DFT results

r²SCAN run on V_O containing one H in amorphous Ga_1Sn_2Zn_4O_x (remark: a learned potential made the glass; not checked against measurements; the RPA puts such levels lower in energy; some of its traps are shallow in r2SCAN, and may ionise in a larger cell; at some sites another trap is over 1 eV lower) finished: standard deviation over sites of the transition level (+1/-1) = 0.19 eV, standard deviation over sites of the transition level (+1/-1, after any downhill hop at each charge) = 0.27 eV
HSE06-D3(BJ)//r²SCAN+rVV10 run on clean NiO(100) surface, reaction NiCl2(PMe3)* + 2 H* (on O) → Ni vacancy holding 2 H + NiCl2(PMe3)(g) at a top Ni atom (originally bonded to 5 O), 1.38 nm^2 surface supercell (remark: not checked against measurements; a structure isn't fully relaxed; another spin state is close in energy) finished: desorption energy of the etch product = 3.44 eV
r²SCAN-D4//ωB97X-D3(BJ) run on the gas-phase silylation Pt(acac)2 + SiHCl3 → Pt(SiCl3)(acac) + Hacac, Hacac: acetylacetone (enol), acac: acetylacetonate (remark: not checked against measurements) finished: transition-state enthalpy at 298 K (relative to the separated reactants, singlet path, step 2 of 2) = 22.7 kJ/mol
ωB97M-V/C-PCM//B3LYP-D4 run on oxidation of the Cd–S bond in the CdS cluster model Cd(OH)(H2O)2-SH by Br2 in aqueous solution, stepwise oxidation mechanism, 3 additional explicit waters, etchant concentration 1 mol/L (remark: this method missed its lab check; includes the metal's uptake of water; the metal may hold too few waters) finished: Gibbs energy of the reactant complex relative to the separated reactants (25 °C) = -6.3 kJ/mol, Gibbs energy of the first intermediate relative to the separated reactants (with the bond whole and no new group other than water on the metal, 25 °C) = -50.1 kJ/mol, Gibbs energy of the second transition state relative to the separated reactants (Br-Br breaks and 2 H transfers, 25 °C) = -42.6 kJ/mol, Gibbs energy of the second intermediate relative to the separated reactants (with the bond whole and no new group other than water on the metal after the oxidant has split, 25 °C) = -174.1 kJ/mol, Gibbs energy of the third transition state relative to the separated reactants (Cd-Br forms, 25 °C) = -160.9 kJ/mol, Gibbs energy of the third intermediate relative to the separated reactants (with the bond whole and a new group other than water on the metal after the oxidant has split, 25 °C) = -187.3 kJ/mol